Simulation summary

Calculations on the point defect Ni(Ga) in GaAs (neutral defect with 3 unpaired electrons, concentration 1 × 10²⁰ cm⁻³) with r2SCAN + T-matrix and Boltzmann transport (remark: this method missed its lab check; leaves out scattering by the defect's spin or reorientation) yield a phonon thermal conductivity at 200 K of 54.4 W/m·K, a phonon thermal conductivity at 400 K of 26.9 W/m·K and a phonon thermal conductivity at 600 K of 17.4 W/m·K.